Computed values

Pd (space group Fm-3m), (111)[-1-12] shear loading, all other σ_ij = 0
functional: RPBE
true shear stress (at 1.4% shear strain): 0.40 GPa
true shear stress (at 3.5% shear strain): 1.06 GPa
true shear stress (at 7% shear strain): 2.20 GPa

CaO (space group Fm-3m), (001)[110] shear loading, all other σ_ij = 0
functional: DFT-PBEsol
true shear stress (at 21% shear strain): 12.5 GPa
true shear stress (at 24.5% shear strain): 13.1 GPa
true shear stress (at 28% shear strain): 13.2 GPa
true shear stress (at 31.5% shear strain): 12.9 GPa

GaSb (space group F-43m), (001)[110] shear loading, all other σ_ij = 0
functional: RPBE
true shear stress (at 1.4% shear strain): 0.48 GPa
true shear stress (at 3.5% shear strain): 1.21 GPa
true shear stress (at 7% shear strain): 2.35 GPa
true shear stress (at 10.5% shear strain): 3.37 GPa
true shear stress (at 14% shear strain): 4.23 GPa
true shear stress (at 17.5% shear strain): 5.04 GPa

WSe2 (space group P63/mmc), 2H polytype, in shear on (0001) along [2-1-10], other stresses relaxed
functional: r2SCAN+rVV10
true shear stress (at 1.4% shear strain): 0.22 GPa
true shear stress (at 3.5% shear strain): 0.50 GPa
true shear stress (at 5.2% shear strain): 0.63 GPa
true shear stress (at 6.1% shear strain): 0.67 GPa
true shear stress (at 7% shear strain): 0.68 GPa
true shear stress (at 7.9% shear strain): 0.67 GPa

WS₂ (space group P6₃/mmc), 2H, (10-10)[-12-10] shear, all other stress components relaxed
functional: rev-vdW-DF2
true shear stress (at 1.4% shear strain): 1.32 GPa
true shear stress (at 3.5% shear strain): 3.26 GPa
true shear stress (at 7% shear strain): 6.28 GPa
true shear stress (at 10.5% shear strain): 8.85 GPa

TiO2 (space group I41/amd), anatase structure, in shear on (011) along [100], other stresses relaxed
functional: DFT-r2SCAN
true shear stress (at 1.4% shear strain): 0.89 GPa
true shear stress (at 3.5% shear strain): 2.20 GPa
true shear stress (at 7% shear strain): 4.40 GPa
true shear stress (at 10.5% shear strain): 6.62 GPa
true shear stress (at 12.2% shear strain): 7.64 GPa
true shear stress (at 14% shear strain): 8.62 GPa

InSb (space group F-43m), (111)[1-10] shear loading, all other σ_ij = 0
functional: DFT-PBEsol
true shear stress (at 1.4% shear strain): 0.22 GPa
true shear stress (at 3.5% shear strain): 0.58 GPa
true shear stress (at 7% shear strain): 1.13 GPa
true shear stress (at 10.5% shear strain): 1.63 GPa
true shear stress (at 14% shear strain): 2.05 GPa
true shear stress (at 17.5% shear strain): 2.38 GPa

InN (space group P6₃mc), WZ, (0001)[1-100] shear loading, other σ_ij = 0
functional: RPBE
true shear stress (at 1.4% shear strain): 0.65 GPa
true shear stress (at 3.5% shear strain): 1.63 GPa
true shear stress (at 7% shear strain): 3.20 GPa
true shear stress (at 10.5% shear strain): 4.66 GPa
true shear stress (at 14% shear strain): 5.98 GPa
true shear stress (at 17.5% shear strain): 7.12 GPa

Co (space group P6₃/mmc), sheared along [1-100] on the (0001) plane with hydrostatic pressure held at 8 GPa, remaining stresses relaxed, stress and strain referenced to the hydrostatically compressed crystal
functional: DFT-PBEsol
true shear stress (at 1.4% shear strain): 1.73 GPa
true shear stress (at 3.5% shear strain): 4.25 GPa
true shear stress (at 7% shear strain): 7.75 GPa
true shear stress (at 8.8% shear strain): 8.74 GPa
true shear stress (at 9.6% shear strain): 8.86 GPa
true shear stress (at 10.5% shear strain): 8.70 GPa

W (space group Pm-3n), A15 structure, in shear on (001) along [110], other stresses relaxed
functional: DFT-r2SCAN
remark: the structure may change to another form before the highest stress; past the first instability in r2SCAN
true shear stress (at 29.8% shear strain): 21.5 GPa
true shear stress (at 31.5% shear strain): 21.5 GPa
true shear stress (at 35% shear strain): 22.0 GPa
true shear stress (at 38.5% shear strain): 22.8 GPa
true shear stress (at 42% shear strain): 23.2 GPa
true shear stress (at 43.8% shear strain): 22.8 GPa